Simulation summary

r2SCAN meta-GGA run on interstitial oxygen in amorphous InGaZnO4, at a site where it rests at charge 0 as a peroxide ion, with O bonded to Ga at 1.98 Å, Zn at 2.23 Å, In at 2.25 Å, and O bonded to Ga at 1.97 Å, Zn at 2.43 Å (remark: a learned potential made the glass; not checked against measurements, and a related check on crystals missed; a single hole may be bound too weakly; one site in one model) finished: acceptor level (0/-1) below E_c = 1.32 eV, double acceptor level (-1/-2) below E_c = 0.99 eV, acceptor ionization energy (0/-1) = 0.04 eV, double acceptor level (-1/-2) above E_v = 0.37 eV